## A-type La2O3, Zn replacing La, spin-1/2 center with charge -2, near-Cs symmetry
r2SCAN on HSE06 geometries results
remark: this charge is never the stable one
total net spin on lanthanum atoms: 0.16 electrons
total net spin on oxygen atoms: 0.37 electrons
total net spin on zinc atoms: 0.47 electrons